DFT results

* ZrMo4N4 in I4/m: r2SCAN density of states N(E) averaged over approximately EF ± 0.2 eV 0.418 states/eV per atom
* Al2Ga6P2Sb5As in Cm: PET-OMAD-S (machine-learned potential) (remark: without LO-TO splitting) maximum zone-center phonon frequency (no LO-TO splitting) 344 cm⁻¹
* Hf2Cu2In2Se5S in Pm, uniaxial ε_[100] = +3%, ε⊥ = 0: PBEsol calculated minimum direct band gap 0.153 eV
* zinc blende indium antimonide in F-43m: r2SCAN ρ_calc 5.571 g/cm^3, average nearest-neighbor distance 2.840 angstrom, unit-cell parameter a 6.558 angstrom, d_min(In–any atom) 2.840 angstrom; vs measured: density 5.78 g/cm³ (300 K), a = 6.48 Å (cubic)